Q: What does DFT-r2SCAN give for GaAl3Pt4Ge4 (space group P-43m)?
A: The formation energy referenced to the F-43m phases of PtAlGe and PtGaGe is -0.027 meV/atom.